TASK predicts that substitutional indium (In_Hf) near the interface in an amorphous HfO₂-on-In₃GaZn₂O₈ stack, both layers amorphous (5.7 Å from interface 1 in a-HfO₂, coordinated by 6 O) (remark: one site in one model; shallow levels aren't counted) has a stable charge across the gap of amorphous In3GaZn2O8 of -1 e.